First-principles data

Formula  Symmetry  Functional  Elastic stiffness coefficient c44 [GPa]  Hill-averaged Poisson ratio  vL (polycrystal) [km s⁻¹]  Aggregate shear-wave velocity VS [km s⁻¹]  θD from elastic constants [K]
GdNi4Ga2Al  R-3m  SevenNet-0 (machine-learned potential)  22.87  0.396  4.206  1.745  240.3
tetragonal Ga3PtRu2  P4/mmm  SevenNet-0 (machine-learned potential)  36.46  0.414  4.359  1.673  231.7
tetragonal SnHgN2  I-42d  MACE-MPA-0 (machine-learned potential)  46.11  0.361  4.255  1.985  260.2
tetragonal Hf3Ba4Se10  I4/mmm  PET-MAD-S 1.6 (machine-learned potential)  19.22  0.290  3.865  2.103  226.2